Relaxed structures from a DFT study of Al on Zr's site next to C on O's site in ZrO2 (P21/c); on the O site with 3 Zr at a mean 2.09 Å

They can include metastable forms, forms that only their symmetry keeps from distorting, and reference structures, such as a clean host or a free molecule. Many lattices were held, and may come from another functional. Learned potentials proposed many of the starting structures, and made any amorphous part.

A supercell with the defect (1 Al, 1 C, 95 O and 47 Zr atoms, net moment 1 μB), relaxed in HSE06:
144
Lattice="-4.2917 -10.4497 -5.2508 4.2917 -10.4497 5.2508 -11.1685 5.2249 5.2802" pbc="T T T"
Zr -3.375 -10.222 -3.719
O -4.952 -9.106 -2.748
O -4.511 -11.788 -2.498
O -4.49 -6.57 -2.488
O -2.587 -14.741 -1.87
O -7.789 -9.533 -1.837
O -2.621 -9.547 -1.832
O -2.617 -4.333 -1.83
Zr -6.076 -10.656 -1.52
Zr -6.073 -5.448 -1.516
Zr -3.812 -13.28 -1.089
Zr -3.829 -8.064 -1.093
Zr -9.031 -8.046 -1.136
O -2.102 -17.395 -0.805
O -7.263 -12.153 -0.786
O -2.109 -12.153 -0.772
O -2.115 -6.952 -0.781
O -7.289 -6.918 -0.781
C -11.332 -6.571 -0.624
O -0.222 -19.638 -0.126
O -5.38 -14.399 -0.117
O -0.223 -14.409 -0.109
O -10.529 -9.242 -0.074
O -5.391 -9.177 -0.119
O -0.226 -9.178 -0.112
O -5.376 -3.953 -0.113
O -0.239 -3.969 -0.15
O -10.503 -3.938 -0.104
O -4.929 -11.711 0.127
O -4.941 -6.498 0.133
O -10.155 -6.592 0.222
O -3.044 -13.96 0.78
O -8.205 -8.743 0.788
O -3.051 -8.746 0.799
O -13.351 -3.516 0.812
O -8.18 -3.522 0.812
O -3.044 -3.511 0.801
Zr -1.335 -18.066 1.1
Zr -6.491 -12.838 1.094
Zr -1.348 -12.846 1.12
Zr -6.527 -7.618 1.1
Zr -1.341 -7.622 1.106
Zr -11.628 -2.409 1.095
Zr -6.489 -2.378 1.119
Zr -1.352 -2.375 1.116
Zr -11.685 -7.672 1.27
Zr -4.244 -15.498 1.532
Zr 0.902 -15.46 1.533
Zr -9.378 -10.236 1.535
Zr -4.248 -10.23 1.54
Zr 0.912 -10.233 1.539
Zr -9.418 -4.958 1.548
Zr -4.254 -5.007 1.532
Zr 0.908 -5.012 1.524
Zr -4.257 0.241 1.532
O -2.481 -16.536 1.808
O -7.679 -11.356 1.849
O -2.546 -6.135 1.844
O -2.544 -0.888 1.834
O -2.538 -11.35 1.859
O -12.87 -6.15 1.895
O -7.737 -6.134 1.853
O -7.703 -0.896 1.866
O -5.873 -14.373 2.523
O -0.648 -14.325 2.517
O -5.806 -9.112 2.513
O -0.653 -9.102 2.513
O -10.975 -3.883 2.537
O -5.814 -3.882 2.512
O -0.647 -3.881 2.493
O -5.85 1.322 2.518
O -5.156 -17.087 2.616
O -10.931 -9.164 2.573
O -0.192 -6.557 2.723
O -10.519 -11.814 2.774
O -5.354 -11.824 2.754
O -0.202 -11.788 2.773
O -10.523 -6.572 2.834
O -5.38 -6.564 2.76
O -10.507 -1.346 2.764
O -5.364 -1.337 2.766
Al -7.029 -15.519 3.381
O -3.475 -14.758 3.4
O -8.62 -14.712 3.387
O 1.679 -9.562 3.425
O -8.601 -9.538 3.433
O -3.48 -9.547 3.438
O -8.633 -4.3 3.421
O -3.479 -4.321 3.414
O -8.617 0.97 3.436
Zr -6.907 -10.671 3.74
Zr -1.775 -10.673 3.75
Zr -6.934 -5.445 3.732
Zr -1.771 -5.442 3.721
Zr -12.102 -0.261 3.733
Zr -12.069 -10.68 3.763
Zr -12.079 -5.444 3.785
Zr -6.918 -0.218 3.76
Zr -9.821 -13.286 4.172
Zr -4.684 -13.31 4.177
Zr 0.479 -13.286 4.159
Zr -9.815 -8.072 4.199
Zr 0.472 -8.056 4.151
Zr -4.666 -8.049 4.17
Zr -9.835 -2.823 4.181
Zr -4.682 -2.834 4.157
Zr -9.927 2.327 4.161
O -8.119 -12.152 4.482
O -2.971 -12.154 4.495
O 2.207 -12.172 4.465
O -8.124 -6.926 4.5
O -2.975 -6.915 4.488
O -8.137 -1.694 4.495
O -1.089 -9.172 5.144
O -6.253 -3.959 5.136
O -6.235 -9.169 5.151
O -0.626 -6.483 5.312
O -10.941 -11.721 5.406
O -5.779 -11.698 5.387
O -0.629 -11.716 5.393
O -10.945 -6.496 5.436
O -5.787 -6.49 5.394
O -10.947 -1.27 5.395
O -5.783 -1.302 5.396
O -10.907 3.939 5.395
O 1.244 -8.727 6.04
O -3.911 -3.51 6.031
O -9.09 1.758 5.997
O -9.05 -8.744 6.076
O -3.913 -8.704 6.076
O -9.063 -3.515 6.07
Zr -7.348 -7.614 6.369
Zr -2.183 -7.57 6.394
Zr -7.353 -2.394 6.376
Zr -5.091 -10.215 6.787
Zr -5.111 -4.997 6.773
O -8.558 -11.364 7.111
O -8.529 -6.125 7.122
O -3.34 -6.033 7.123
O -8.547 -0.881 7.102
O -6.686 -9.116 7.786
O -6.676 -3.903 7.769
O -6.17 -6.585 8.041
Zr -7.777 -5.443 9.006
